Computed values

## Cu2AgCl4 [P-42m], neutral Cu vacancy (VCu), 28 atoms per supercell
r²SCAN+rVV10 results
density of states within about 0.4 eV of the Fermi energy: 0.699 states/eV per atom
DOS spin polarization near EF: -52.42 %
total spin moment ms of the cell: 4.959 μB
largest local spin magnetic moment μ_spin: 0.450 μB

## CuFeO3 [R-3], (0001) surface plane, film 4.5 angstroms in thickness
PBEsol+SOC results
remark: not the ground state; doubtful: it includes the strain energy of another functional's geometry
surface energy σ: 0.53 J m-2

## RhRuZrMg [P4mm], Sn substituting for Mg (SnMg), 1-in-8 replacement
r²SCAN+rVV10 results
remark: doubtful: it includes the strain energy of another functional's geometry
substitutional energy: -1.06 eV

## SnZrSe4 [Pmn21], two-dimensional (2D) nanosheet, 2-layer stack
HSE06+D3(BJ) results
remark: doubtful
calculated energy band gap: 0.39 eV

## HfSTe [P21/m], two-dimensional (2D) nanosheet, 2-layer stack
r²SCAN+rVV10 results
ionization potential: 5.06 eV

## Pb3SSeTe [C2/m], (100) surface plane, film 13.0 angstroms in thickness
optB86b-vdW results
ionization potential: 4.57 eV

## orthorhombic perovskite CrScO3, neutral O vacancy (VO) (site 2 of 2), 40 atoms per supercell, pure elements as reference
r²SCAN+rVV10 results
remark: not the ground state; doubtful: it includes the strain energy of another functional's geometry
E_f: 5.95 eV

## ordered Sn0.125Ge0.125Si0.75 [P-42m]
DFT-r2SCAN results
heat of formation: 0.08 eV/atom

## BiTeO3I [P21/c], Pb substituting for Bi, 1 in 4
DFT (LDA) results
remark: doubtful
total spin moment ms of the cell: 0.426 μB
largest local spin magnetic moment μ_spin: 0.097 μB

## ordered ZrSe0.5S0.5 [Pc]
DFT (LDA) results
calculated energy band gap: 0.00 eV

## anticotunnite Mg2Si, Sb substituting for Si (SbSi), 1-in-16 replacement
MS-PBEl results
remark: doubtful: it includes the strain energy of another functional's geometry
substitutional energy: -0.66 eV

## ordered In0.375Al0.625P0.125As0.875 [R3m], neutral As vacancy (VAs) (site 1 of 7), 48 atoms per supercell
DFT-PBEsol results
remark: doubtful: it relaxed to a cell whose proportions differ from the given one's by over 8%
total spin moment ms of the cell: 0.333 μB
largest local spin magnetic moment μ_spin: 0.044 μB

## Ag2FeLa5 [Pbam]
DFT-r2SCAN results
density of states within about 0.4 eV of the Fermi energy: 1.084 states/eV per atom

## Al4SrO7 [C2/c], Te substituting for Al (TeAl) (site 1 of 2), 1-in-8 replacement
BEEF-vdW results
remark: doubtful: it includes the strain energy of another functional's geometry
substitutional energy: 8.16 eV

## In2Al5Sb7 [Imm2], Si substituting for Sb (site 1 of 4), 1 in 14
DFT-r2SCAN results
unit-cell parameter a: 4.405 Å
lattice parameter b: 30.96 Å
c lattice constant: 6.245 Å
average nearest-neighbor distance at the 4-coordinate dopant site: 2.517 Å
relative change in volume per atom: -1.744 %

## SnLu2Cl2 [P-3m1], two-dimensional (2D) nanosheet, 2-layer stack
DFT (LDA) results
cleaving energy: 0.13 J m-2

## TaCl4 [C2/m], neutral Cl vacancy (VCl) (site 1 of 3), 40-atom host supercell, Cl-rich regime
r²SCAN+rVV10 results
E_f: 4.37 eV

## Al2NiO4 [I41/amd], Ta substituting for Al (TaAl), 1-in-8 replacement
HSE12s results
total spin moment ms of the cell: 6 μB
largest local spin magnetic moment μ_spin: 1.755 μB

## La5NO2SeS3 [Cm]
DFT-r2SCAN results
remark: doubtful
conduction-band effective mass: 1.23 m₀

## Ni2Si [P-62m], In substituting for Si (InSi) (11-fold site), 1-in-9 replacement
DFT-HSE06 results
remark: doubtful: it relaxed to a cell whose proportions differ from the given one's by over 8%
substitutional energy: 1.82 eV

## Ta3W4Mo2 [P-3m1], (10-10) surface, 7.8 Å film
DFT-r2SCAN results
density of states within about 0.2 eV of the Fermi energy: 0.857 states/eV per atom

## SnZrHf2Se8 [P2/m], Sb substituting for Se (SbSe) (site 3 of 4), 1-in-16 replacement
optB86b-vdW results
remark: doubtful: it includes the strain energy of another functional's geometry
substitutional energy: 1.41 eV

## Ga8InZn6 [R-3], (0001) surface plane, film 9.4 angstroms in thickness
DFT-PBEsol results
workfunction: 4.10 eV

## V2Mg2O7 [C2/m], (110) surface plane, film 10.1 angstroms in thickness
DFT-r2SCAN results
calculated direct band gap: 3.243 eV

## MnCu2In [Fm-3m]
DFT-r2SCAN results
density of states within about 0.2 eV of the Fermi energy: 0.331 states/eV per atom
mean Fermi speed: 8.347 10⁵ m/s
DOS spin polarization near EF: -20.79 %
largest local spin magnetic moment μ_spin: 4.064 μB

## Sb2Te5, neutral Sb vacancy (VSb) in a sheet, 35 atoms per supercell
SOGGA results
workfunction: 4.26 eV

## K4AuCl3 [Pm-3m], S substituting for Cl, 1 in 12
DFT-r2SCAN results
unit-cell parameter a: 6.405 Å
average nearest-neighbor distance at the 6-coordinate dopant site: 3.240 Å
relative change in volume per atom: 0.465 %

## Pt3Pd2Fe4 [Fmm2]
MS1 results
remark: doubtful: it includes the strain energy of another functional's geometry
excess enthalpy over a mechanical mixture of I4/mmm Fe4Pd5 and I4/mmm Fe4Pt5: -20.55 meV atom⁻¹

## MnHf2B2 [P4/mbm]
DFT-PBEsol results
min. optical phonon freq. at Γ (imag. as negative): 88.85 cm⁻¹

## Ru12W [Im-3], (001) surface plane, film 3.6 angstroms in thickness
DFT-HSE06 results
density of states within about 0.2 eV of the Fermi energy: 0.653 states/eV per atom

## GaCaLiF6 [P312], (11-20) surface plane, film 7.6 angstroms in thickness
DFT-HSE06 results
calculated energy band gap: 7.51 eV

## Ti4Ag4Cu4AlGa3 [P-43m]
TM results
remark: doubtful: it includes the strain energy of another functional's geometry
excess enthalpy over a mechanical mixture of F-43m TiAgCuAl and F-43m TiAgCuGa: 0.024 meV atom⁻¹